Task: estimate the DFT (PBEsol) result for Ru4CoAl5 [P4/mmm] (lattice parameters set to Cu4CoAl5 values).
Answer: electronic density of states near the Fermi level (within about 0.2 eV) 0.679 states/eV per atom

Q: What does HSE06 hybrid DFT give for A15 V3Au (ε = +2% along [110], all other strain components zero)?
A: The electronic density of states near the Fermi level (within about 0.2 eV) is 0.609 states/eV per atom.

Q: What does DFT (PBEsol) give for 9R Li [R-3m]?
A: The electronic density of states near the Fermi level (within about 0.2 eV) is 0.492 states/eV per atom, the average v_F is 7.686 10⁵ m/s, the energy relative to bcc is -3.03 meV per atom, the VRH Poisson's ratio is 0.350, the v_L (polycrystal) is 5.880 km/s and the polycrystalline shear wave velocity is 2.825 km/s.
In the lab, Li (Im-3m) shows a longitudinal speed of sound of 6030 m/s, or 6.03 km/s. In the lab, Li (bcc, Im-3m) shows a Poisson's ratio of 0.362 (298 K, annealed). In the lab, Li (β (bcc, A2), Im-3m) shows a transverse speed of sound of 2820 m/s.

Task: estimate the AM05 result for BaNi3 [R-3m] (+1.5% (0001) biaxial strain).
Answer: electronic density of states near the Fermi level (within about 0.2 eV) 1.115 states/eV per atom and average v_F 2.360 10⁵ m/s

Task: estimate the SCAN+rVV10 result for HfZrVS6 [R3].
Answer: electronic density of states near the Fermi level (within about 0.2 eV) 0.498 states/eV per atom, spin polarization P close to the Fermi level 97.25 % and largest atomic spin magnetic moment 1.206 μB

Task: estimate the r2SCAN+SOC result for SrBa2YTe4 [P2/m].
Answer: electronic density of states near the Fermi level (within about 0.2 eV) 0.309 states/eV per atom

Q: What does DFT-LDA give for RhCu7 [P-6m2] (at 7.5 GPa)?
A: The electronic density of states near the Fermi level (within about 0.2 eV) is 0.389 states/eV per atom.

Q: What does r2SCAN+D3(BJ) give for monoclinic TaTe2 [C2/m] (-1.5% (100) biaxial strain)?
A: The electronic density of states near the Fermi level (within about 0.2 eV) is 0.347 states/eV per atom, the strain-induced change in total energy is 2.785 meV per atom and the mean in-plane normal stress in the tension-positive convention is -1.145 GPa.

Task: estimate the OFR2 result for Ni3In [Pm-3m] (+4.5% shear strain between [001] and [110]).
Answer: electronic density of states near the Fermi level (within about 0.2 eV) 0.859 states/eV per atom, average v_F 2.589 10⁵ m/s, spin polarization P close to the Fermi level -57.78 %, largest atomic spin magnetic moment 0.277 μB, strain-induced change in total energy 8.482 meV per atom and shear stress τ 4.847 GPa

Q: What does vdW-DF3-opt1 give for Tl2WBr6 [Fm-3m] (-3% (111) biaxial strain)?
A: The electronic density of states near the Fermi level (within about 0.2 eV) is 0.944 states/eV per atom, the strain-induced change in total energy is 9.335 meV per atom and the mean in-plane normal stress in the tension-positive convention is -1.910 GPa.

Task: estimate the optB88-vdW result for Co3Pt2PdNi2 [Pmmm].
Answer: electronic density of states near the Fermi level (within about 0.2 eV) 1.225 states/eV per atom, spin polarization P close to the Fermi level -66.45 % and largest atomic spin magnetic moment 1.775 μB

Task: estimate the HISS+SOC result for WTe3 [Cmcm].
Answer: electronic density of states near the Fermi level (within about 0.2 eV) 0.242 states/eV per atom

Q: What does rMS-RPBEl give for Sn3ZrO [Pm-3m]?
A: The electronic density of states near the Fermi level (within about 0.2 eV) is 0.449 states/eV per atom.

Q: What does r2SCAN meta-GGA give for TaNbAs2 [P3m1]?
A: The electronic density of states near the Fermi level (within about 0.2 eV) is 1.236 states/eV per atom.

Task: estimate the DFT-LDA result for Pd2CoSn4 [C2/m] (+3% (001) biaxial strain).
Answer: electronic density of states near the Fermi level (within about 0.2 eV) 0.496 states/eV per atom

Q: What does r2SCAN meta-GGA give for ZrRhAgSn [F-43m]?
A: The electronic density of states near the Fermi level (within about 0.2 eV) is 0.230 states/eV per atom, the average v_F is 2.816 10⁵ m/s, the elastic stiffness constant C11 is 147.2 GPa, the elastic stiffness constant C12 is 152.3 GPa and the elastic stiffness constant C44 is 57.81 GPa.